Calculated properties

La₄Pd₅In (P4/mmm, tetragonal) by SevenNet-l3i5 (machine-learned potential) → G_VRH 7.70 GPa, Young's modulus (Voigt–Reuss–Hill average) 22.27 GPa, C11 89.09 GPa, C12 57.07 GPa, C13 57.21 GPa, C33 100.0 GPa
Nb₅W (P4/mmm, tetragonal) by SCAN+rVV10 → volume per atom 17.3 A^3/atom
CuMoFe₂Pt₄ (P4/mmm, tetragonal), +1.5% (001) biaxial strain, out-of-plane dimension fixed by HSE06 hybrid DFT → N(E) within ~0.2 eV of EF 0.402 states/eV per atom, DOS spin polarization near EF -20.95 %, maximum local spin moment 3.568 μB, energy relative to the unstrained structure 10.14 meV atom⁻¹, mean in-plane stress σ∥ (positive = tensile) 6.981 GPa
Mg₂HgZnTe₄ (R3m, rhombohedral) by HLE17 → hole eff. mass (directional harmonic avg.) 0.313 m_e